First-principles data

Q: What does r²SCAN give for Y4NiAl12 (space group Im-3m)?
A: The N_4d(EF) of Y in states/(eV·Y atom) is 0.46, the N_3d(EF) of Ni in states/(eV·Ni atom) is 0.23 and the N_3p(EF) of Al in states/(eV·Al atom) is 0.16.

Task: estimate the r²SCAN result for Rh3ZnAl2 (space group P4/mmm, #123) (remark: metallic, and in good metals electrons carry most of the heat).
Answer: B/G 1.87, compressional wave velocity 6.32 km s⁻¹, S-wave velocity VS 3.53 km s⁻¹, Debye sound velocity vD 3.93 km s⁻¹, TD 495 K and minimum lattice thermal conductivity 1.3 W/m·K